Simulation summary

When CoBTe$_3$ (P4/nmm) is calculated with r²SCAN+rVV10, the E$_{form}$ is 0.17 eV per atom.

When Ba$_2$In$_2$SnN$_4$ (P2$_1$/m) is calculated with DFT (r2SCAN), the E$_{form}$ is -0.46 eV per atom.

We ran DFT (r2SCAN) on SrSc2O2 (P4/mmm) and found that its E$_{form}$ is -2.40 eV per atom.

We ran DFT (r2SCAN) on IrSiO4 (P1) (no spin) and found that its E$_{form}$ is -1.92 eV per atom.

We ran DFT (r2SCAN) on HfFeSi$_3$ (Immm) and found that its E$_{form}$ is -0.38 eV per atom.

When Sr3SnOSe4 (Cmc21) (no spin) is calculated with DFT (r2SCAN), the E$_{form}$ is -1.92 eV per atom.

We ran r²SCAN+rVV10 on Ge2MoO7 (P21) and found that its E$_{form}$ is -1.94 eV per atom.

When ZrMoSi (Pnma) is calculated with DFT (r2SCAN), the E$_{form}$ is -0.76 eV per atom.

We ran r²SCAN+U on NiBF$_6$ (P1) and found that its E$_{form}$ is -2.40 eV per atom.

When BeMnF$_6$ (Imm2) is calculated with r²SCAN+U, the E$_{form}$ is -2.83 eV per atom.

We ran DFT (r2SCAN) on BaTiAs$_2$ (P2$_1$/m) and found that its E$_{form}$ is -1.11 eV per atom.

When MgHfPt$_2$Sb$_2$ (Pmn2$_1$) is calculated with r²SCAN+rVV10, the E$_{form}$ is -0.63 eV per atom.